Calculated properties

| Compound | Symmetry | Case | Functional | Result |
|---|---|---|---|---|
| HfTaNb2Si4 | Pmmm | at 5 GPa | PBE | longest distance from Si to its first shell of neighbours 3.016 Å; change in volume -3.037 % |
| platinum palladium nickel silicide (PtPd<sub>2</sub>NiSi<sub>4</sub>) | Pm, #6 | +2.25% uniaxial strain along [010] | PBE | longest distance from Si to its first shell of neighbours 2.928 Å; mean transverse strain -0.854 % |
| Tl<sub>6</sub>SiGeF<sub>14</sub> | Cmmm, #65 | +1.2% biaxial strain in the (100) plane | r²SCAN | longest distance from Si to its first shell of neighbours 1.704 Å; strain normal to the (100) plane -1.052 % |
| GeSiO<sub>4</sub> | Cmmm, #65 | at 8 GPa | PBE | longest distance from Si to its first shell of neighbours 1.798 Å; change in volume -3.139 % |
| Sc<sub>2</sub>TiSiO<sub>7</sub> | Cm, #8 | +1% uniaxial strain along [100] | PBEsol | longest distance from Si to its first shell of neighbours 1.668 Å; mean transverse strain -0.370 % |
| Pt2Pd3RuSi3 | Pm | -2.25% uniaxial strain along [100] | r²SCAN | longest distance from Si to its first shell of neighbours 2.624 Å; mean transverse strain 1.015 % |
| FeB-type hafnium monosilicide | - | +1% biaxial strain in the (001) plane | PBEsol | longest distance from Si to its first shell of neighbours 2.883 Å; strain normal to the (001) plane -0.524 % |
| Si | C2/m | +1.6% biaxial strain in the (001) plane | PBEsol | longest distance from Si to its first shell of neighbours 2.427 Å; strain normal to the (001) plane -1.039 % |
| H<sub>2</sub>Mg<sub>2</sub>SiO<sub>5</sub> | Imm2, #44 | +2% biaxial strain in the (001) plane | r²SCAN | longest distance from Si to its first shell of neighbours 1.652 Å; strain normal to the (001) plane -1.969 % |
| Ti<sub>2</sub>SiGe | Pmmm, #47 | +0.75% biaxial strain in the (001) plane | PBEsol | longest distance from Si to its first shell of neighbours 2.872 Å; strain normal to the (001) plane -0.898 % |
| titanium niobium silicide (TiNbSi<sub>4</sub>) | Pmma, #51 | -3% biaxial strain in the (001) plane | r²SCAN | longest distance from Si to its first shell of neighbours 3.155 Å; strain normal to the (001) plane 2.299 % |
| Sn3GeSi2N8 | Pm | +0.8% biaxial strain in the (010) plane | PBE | longest distance from Si to its first shell of neighbours 1.844 Å; strain normal to the (010) plane -0.355 % |
| GeSiCSn | Cm, #8 | +1.5% biaxial strain in the (001) plane | PBE | longest distance from Si to its first shell of neighbours 2.067 Å; strain normal to the (001) plane -0.997 % |
| HfSn<sub>2</sub>SiO<sub>8</sub> | Cmm2, #35 | - | PBEsol | longest distance from Si to its first shell of neighbours 1.831 Å |
| ZrTi3Si4 | Pm | +0.75% biaxial strain in the (001) plane | PBEsol | longest distance from Si to its first shell of neighbours 2.846 Å; strain normal to the (001) plane -0.640 % |
| GeSi<sub>2</sub> | Imm2, #44 | +0.8% biaxial strain in the (001) plane | PBEsol | longest distance from Si to its first shell of neighbours 2.408 Å; strain normal to the (001) plane -0.625 % |